DFT results

With B2GP-PLYP-D3(BJ)//ωB97X-D3(BJ), we obtain for the gas-phase dissociation InMeI2 → InI2 + CH3 (remark: not checked against measurements) a dissociation energy at 0 K of 2.41 eV.
Calculations on the gas-phase dissociation BCl3(SMe2) → BCl2(SMe2) + Cl with ωB97M-V//ωB97X-D3(BJ) (remark: not checked against measurements) yield a dissociation energy at 0 K of 4.82 eV.
Calculations on Cl atom loss from gaseous PO₂Cl to form PO₂ with r2SCAN-D4//ωB97X-D3(BJ) (remark: not checked against measurements) yield a dissociation energy at 0 K of 3.44 eV.
With B2GP-PLYP-D3(BJ)//ωB97X-D3(BJ), we obtain for the gas-phase dissociation BH(NMe2)2 → BH(NMe2) + NMe2 (remark: not checked against measurements) a dissociation energy at 0 K of 4.75 eV.